Computed values

Hg2Sr [Imma, #74], relaxed using the r2SCAN functional, a the shortest axis and c the longest by r²SCAN + Boltzmann transport with a constant mean free path (remark: not checked against measurements) => transverse orbital magnetoresistance Δρ/ρ (averaged over three axes, with field times mean free path at 100 T nm) 3.0 %, transverse orbital magnetoresistance Δρ/ρ (averaged over three axes, with field times mean free path at 1000 T nm) 62 %, longitudinal orbital magnetoresistance Δρ/ρ (averaged over three axes, with field times mean free path at 100 T nm) 1.3 %, longitudinal orbital magnetoresistance Δρ/ρ (averaged over three axes, with field times mean free path at 1000 T nm) 20 %